[a search for hops corrected in HSE06 (with a learned potential, which alone relaxed some or all structures)] Sr2NiF6 in P21/c, ion: F, by: vacancy, directions: 1: migration barrier for F by vacancies along the easiest path, by HSE06 = 0.13 eV